At the hybrid DFT (HSE06) level, a C interstitial defect in alpha-aluminum(III) oxide (space group R3̄c) (net charge -2 e) shows a distance from C to O (the nearest O) of 1.50 Å, a stretching force constant between C and O (the nearest O) of 21.2 eV/Å², a distance from C to Al (the nearest Al) of 1.87 Å, a stretching force constant between C and Al (the nearest Al) of 16.3 eV/Å², a distance from C to Al (the 2nd nearest Al) of 1.95 Å and a stretching force constant between C and Al (the 2nd nearest Al) of 10.2 eV/Å².